DFT (PBEsol) gives HfOsSi (P-62m) (+1.2% uniaxial strain along [11-20]) (remark: doubtful: the average over energy may be far from the value at the Fermi level itself, and can even change the other way) an electronic DOS in a window of about ±0.2 eV centered on the Fermi energy of 0.438 states/eV per atom. LDA (VWN) predicts that Al3N4W (P-6m2) has an electronic DOS in a window of about ±0.2 eV centered on the Fermi energy of 0.204 states/eV per atom. revPBE gives RuNbN2 (Pmm2) an electronic DOS in a window of about ±0.2 eV centered on the Fermi energy of 0.499 states/eV per atom and a mean magnitude of the group velocity on the Fermi surface of 3.484 10⁵ m/s. DFT (PBE) predicts that Co2IrSi6 (P-3m1) has an electronic DOS in a window of about ±0.2 eV centered on the Fermi energy of 0.322 states/eV per atom. DFT (PBEsol) predicts that ordered Hf0.5Ti0.5N (Pmmn) (ε_biax = -3% in the (001) plane, all other strains zero) has an electronic DOS in a window of about ±0.2 eV centered on the Fermi energy of 0.340 states/eV per atom. optB88-vdW predicts that HfNTi (Cmmm) (-1% (100) biaxial strain) has an electronic DOS in a window of about ±0.2 eV centered on the Fermi energy of 0.465 states/eV per atom, a strain energy of 3.866 meV/atom and a half-trace of the in-plane stress tensor (compression negative) of -4.745 GPa. DFT (PBE) gives CN3Zr4 (Cmmm) (-2% axial strain in the [001] direction) an electronic DOS in a window of about ±0.2 eV centered on the Fermi energy of 0.280 states/eV per atom, a strain energy of 5.974 meV/atom and a σ_uniaxial (tensile > 0) of -7.715 GPa. r²SCAN+rVV10 predicts that VSiC2 (P63mc) (-0.75% uniaxial strain along [1-100]) has an electronic DOS in a window of about ±0.2 eV centered on the Fermi energy of 0.463 states/eV per atom. DFT (LDA) predicts that NSiVZr (R3m) has an electronic DOS in a window of about ±0.2 eV centered on the Fermi energy of 0.623 states/eV per atom and a mean magnitude of the group velocity on the Fermi surface of 3.306 10⁵ m/s. LAK gives B2 RuZr an electronic DOS in a window of about ±0.2 eV centered on the Fermi energy of 0.222 states/eV per atom and a mean magnitude of the group velocity on the Fermi surface of 7.762 10⁵ m/s. LAK gives hexagonal Ni2In (P63/mmc) (remark: doubtful) an electronic DOS in a window of about ±0.2 eV centered on the Fermi energy of 0.572 states/eV per atom. DFT (LDA) gives Ni3Te2 (P2_1/m) (-0.5% (001) biaxial strain) an electronic DOS in a window of about ±0.2 eV centered on the Fermi energy of 0.816 states/eV per atom. DFT (LDA) gives CoNiGe4 (R-3m) (on the lattice of CoNiSi4) an electronic DOS in a window of about ±0.2 eV centered on the Fermi energy of 0.198 states/eV per atom. optB86b-vdW predicts that ordered PtNiGe0.5Si1.5 (P4mm) has an electronic DOS in a window of about ±0.2 eV centered on the Fermi energy of 0.278 states/eV per atom. PBE+D3(BJ) predicts that WVS2Te2 (P-6m2) (on the lattice of WMoS2Te2) has an electronic DOS in a window of about ±0.2 eV centered on the Fermi energy of 0.392 states/eV per atom, a spin polarization near EF of -38.98 % and a maximum atom-resolved spin moment of 0.699 Bohr magnetons. DFT (PBE) predicts that CNTi2 (Pmm2) (-1.2% (100) biaxial strain) has an electronic DOS in a window of about ±0.2 eV centered on the Fermi energy of 0.754 states/eV per atom, a mean magnitude of the group velocity on the Fermi surface of 2.321 10⁵ m/s, a strain energy of 5.108 meV/atom and a half-trace of the in-plane stress tensor (compression negative) of -6.783 GPa.